Q: What does r2SCAN+rVV10 give for Ga₄Al₂Sb₅As [P3m1]?
A: The magnetic moment is 0.00 μB per atom.

Q: What does r2SCAN+rVV10 give for rock-salt indium monoselenide [Fm-3m]?
A: The magnetic moment is 0.00 μB per atom.

Task: estimate the HSE06 result for ordered Zr₀.₅Ti₀.₅RuRhAl [I-42d].
Answer: magnetic moment 0.00 μB per atom

Task: estimate the r2SCAN result for TaReMnB2 [P4/mbm].
Answer: magnetic moment 0.00 μB per atom

Q: What does r2SCAN give for lithium aluminum silicide (LiAlSi₃) [Pnma]?
A: The magnetic moment is 0.00 μB per atom.

Q: What does HSE06 give for ordered PbZr₀.₂₅Ti₀.₇₅O₃ [I4mm]?
A: The magnetic moment is 0.00 μB per atom.

Q: What does r2SCAN give for silver scandium hafnium oxide (AgScHfO₄) [Pnma]?
A: The magnetic moment is 0.00 μB per atom.

Task: estimate the r2SCAN result for zirconium tungsten nitride (Zr₃W₄N₁₂) [P4/nbm].
Answer: magnetic moment 0.00 μB per atom

Task: estimate the r2SCAN result for palladium gold oxide (Pd₇Au₂O₁₀) [I4₁].
Answer: magnetic moment 0.00 μB per atom

Task: estimate the r2SCAN result for rhenium cobalt silicide (ReCoSi₃) [Pbcn].
Answer: magnetic moment 0.00 μB per atom

Q: What does r2SCAN+rVV10 give for Pb4Bi3 [R-3]?
A: The magnetic moment is 0.00 μB per atom.

Task: estimate the r2SCAN result for Tl2SiO3 [Cmc21].
Answer: magnetic moment 0.00 μB per atom